AgAlO2 in P63/mmc, +1% uniaxial strain along [0001] by HISS => computed direct gap E_g,dir 4.790 eV
Cd₄MgS₂Se₃ in R3m by PET-OMAD-S+D3(BJ) (machine-learned potential) (remark: without LO-TO splitting) => highest phonon wavenumber at q = 0 (without LO–TO splitting) 323 cm-1
S₃TeTi₂ in P3m1 by DFT (LDA) (remark: doubtful: it includes the strain energy of another functional's geometry) => E_f -1.28 eV atom⁻¹
Ga₂InP₂Sb in Imm2 by DFT (LDA) => G_H 36.31 GPa, Young's modulus (Voigt–Reuss–Hill average) 92.78 GPa, Poisson's ratio ν_H in the Hill approximation 0.278, Vickers hardness (empirical model) 5.482 GPa, longitudinal sound velocity v_l (polycrystalline) 4.816 km/s, transverse wave speed c_T in a polycrystalline solid 2.671 km/s
AuCsCuTe₂ in Cmme by MACE-MPA-0 (machine-learned potential) (remark: without LO-TO splitting) => highest phonon wavenumber at q = 0 (without LO–TO splitting) 187 cm-1
Sn2Ge3 in C2/m by DFT (r2SCAN) => E_f 0.05 eV atom⁻¹
zinc silicon nitride (ZnSiN₂) in R3̄m, [112̄0] axis strained uniaxially by -0.5% by DFT (LDA) => computed electronic band gap 2.16 eV
C₂HfV₂ in R3̄m by SevenNet-l3i5 (machine-learned potential) => wavenumber of the lowest-lying optical phonon at the Brillouin zone centre (negative if imaginary) 161.4 cm-1
F₂O₆P₂Te in P3̄, +1% biaxial strain in (0001), no Poisson relaxation by rVV10 => computed electronic band gap 3.55 eV
BiGeTe₃ in R3̄ by PET-OMat-S+D3(BJ) (machine-learned potential) => wavenumber of the lowest-lying optical phonon at the Brillouin zone centre (negative if imaginary) 26.27 cm-1
A15 Cr₃Ge, -4.5% biaxial strain parallel to (111) by hybrid DFT (HSE06) => cell volume per atom 10.9 Å³/atom
Bi₆Cd₄O₁₃ in Amm2 by DFT (r2SCAN) => ε(0) 26.6
Hf₂N₄NbV in P3m1 by DFT-PBEsol => E_f -1.47 eV atom⁻¹
Mg₂STe in P3m1, +2.25% biaxial strain parallel to (0001) by CAM-B3LYP => cell volume per atom 28.5 Å³/atom
C₄Mo₂SiTi in P3m1 by DFT-PBEsol (remark: without LO-TO splitting) => highest phonon wavenumber at q = 0 (without LO–TO splitting) 778 cm-1
GaMg₂Pd₃ in P3̄m1 by PET-OMat-S (machine-learned potential) => wavenumber of the lowest-lying optical phonon at the Brillouin zone centre (negative if imaginary) 91.20 cm-1
Ba₄OTe₃ in Pm3̄m by DFT (r2SCAN) => E_f -1.96 eV atom⁻¹
Bi₂NbO₁₀Ta in Amm2 by N12 => electron effective mass 0.97 m_0
GaInN₄Sc₂ in C2/m by DFT-PBEsol => wavenumber of the lowest-lying optical phonon at the Brillouin zone centre (negative if imaginary) 114.8 cm-1, average ε_∞ 9.089, static refractive index n(0) averaged over directions 3.015
Be₂CdS₂Se₂Te₂Zn₃ in P1 by DFT (r2SCAN) (remark: doubtful) => directionally averaged hole effective mass (harmonic mean) 0.529 m_0
orthorhombic beryllium silicon nitride, +1.6% biaxial strain in (001), no Poisson relaxation by DFT (r2SCAN) => wavenumber of the lowest-lying optical phonon at the Brillouin zone centre (negative if imaginary) 304.0 cm-1, average ε_∞ 4.292, static refractive index n(0) averaged over directions 2.072
K₃NaSe₂ in P4̄m2, with the lattice vectors of K₃NaTe₂ by hybrid DFT (HSE06) => computed direct gap E_g,dir 2.468 eV
RbKNaSb in P63mc by hybrid DFT (HSE06) => E_f -0.48 eV atom⁻¹
S₈Sn₃Zr in R3̄m, with the lattice vectors of ZrSn₃Se₈ by rVV10 => wavenumber of the lowest-lying optical phonon at the Brillouin zone centre (negative if imaginary) -50.57 cm-1